{"compound": "rhombohedral Ba4BiO6", "space_group": "R-3c", "system": "(10-10) plane strained biaxially by +2.4%", "method": "r²SCAN", "density of states N(E) averaged over approximately E_F ± 0.4 eV [states/eV per atom]": 0.235, "energy relative to the unstrained structure [meV per atom]": 9.051, "average in-plane normal stress (+ tensile, − compressive) [GPa]": 3.011}
{"compound": "monoclinic Bi3Sb2Se2", "space_group": "C2/m", "method": "PBEsol", "calculated band-gap energy [eV]": 0.00}
{"compound": "La2Pd4Al3Si", "space_group": "P-4m2", "system": "on the lattice of La2Pd4Ga3Si", "method": "SevenNet-0 (machine-learned potential)", "bulk modulus [GPa]": 97}
{"compound": "YPt2Sn", "space_group": "P63/mmc", "system": "+1.5% uniaxial strain along [1-100]", "method": "PBEsol", "density of states N(E) averaged over approximately E_F ± 0.2 eV [states/eV per atom]": 0.450, "energy relative to the unstrained structure [meV per atom]": 2.055, "stress along the uniaxial loading direction (positive for tension) [GPa]": 2.185}